First-principles data

1. Cs4AmO4 (C2/m): r2SCAN site moments (Am) 4.62 μB
2. Ni2VTe2Se (P21/m, no. 11): r²SCAN+rVV10 states at the Fermi level 0.40 per eV per atom